## wurtzite CdS in P63mc, Sr on Cd's site
DD-RSH-CAM results
remark: this charge state isn't settled
nearest-neighbour Sr–S distance, charge state 0: 2.76 angstrom
Sr dopant offset from the lattice site at q = 0: 0.11 angstrom